Formula	Symmetry	System	Functional	Result
ordered Mg0.75Zn0.25O	Pmmm	Al_Zn defect, at the chemical potential limit most favorable to the defect	r²SCAN with HSE06 band edges	defect formation energy at mid-gap -0.09 eV
thorium(IV) selenide (100) surface	Pnma	Se termination above Se, from the bulk band edges	HSE06	ionisation energy 6.50 eV
Au2MgF12	P-4m2	-	r²SCAN+rVV10	energy above the ground-state hull 141 meV atom⁻¹; E_coh 2.81 eV/atom; density 4.76 g/cm3; ΔH_f (incl. SOC) -1.506 eV/atom
Zn2GeAs4 (100) surface	Pnma	As termination above Zn2GeAs	r2SCAN	theoretical surface bandgap E_g 0.00 eV
MoW2Se2S4	P-6m2	Nb_Mo defect, at the chemical potential limit most favorable to the defect	r²SCAN+rVV10 with HSE06 band edges	defect formation energy at mid-gap 0.22 eV
Zn3PtCa4 (001) surface	Pmm2	Ca termination above Zn	r2SCAN	avg. surface energy γ_s 0.49 J m-2; azimuthally averaged mean surface stress (tensile > 0) 0.1 N/m
β-Si3N4	P63/m	Al on Si's site next to Ti on Si's site	HSE06	transition level ε(0/-) measured from the VBM 0.55 eV; transition level ε(0/-) measured down from the CBM 5.23 eV; transition level ε(-/2-) measured from the VBM 4.31 eV; transition level ε(-/2-) measured down from the CBM 1.47 eV
Ba4PdN	C2/m	-	r²SCAN+rVV10	bulk interlayer spacing 7.47 Å; closest atomic contact between neighboring layers 4.84 Å